{"formula": "21H-SiC", "sg": "P3m1", "xc": "r²SCAN", "highest longitudinal piezoelectric constant e [C/m2]": 0.03, "maximum longitudinal piezoelectric strain coefficient [pC/N]": 0.1, "largest shear piezoelectric modulus d [pC/N]": 0.2, "magnitude of the hydrostatic piezoelectric strain constant [pC/N]": 0.0, "max. longitudinal piezo voltage constant g [mV m/N]": 0.9, "(k_t²)_max [%]": 0.0}
{"formula": "LaSiBO5", "sg": "P3_1", "xc": "r²SCAN", "highest longitudinal piezoelectric constant e [C/m2]": 0.37, "maximum longitudinal piezoelectric strain coefficient [pC/N]": 3.6, "largest shear piezoelectric modulus d [pC/N]": 6.2, "magnitude of the hydrostatic piezoelectric strain constant [pC/N]": 2.0, "max. longitudinal piezo voltage constant g [mV m/N]": 33.6, "(k_t²)_max [%]": 0.6}